With DFT (r2SCAN), we obtain for Th at the Σ9 (221)[1-10] symmetric tilt grain boundary in fcc Ir (substituting for Ir 3.7 Å from the boundary plane, one solute atom per 0.89 nm²) (remark: this method missed its lab check) an impurity segregation energy with respect to the substitutional position in bulk Ir (negative = attractive) of -0.98 eV.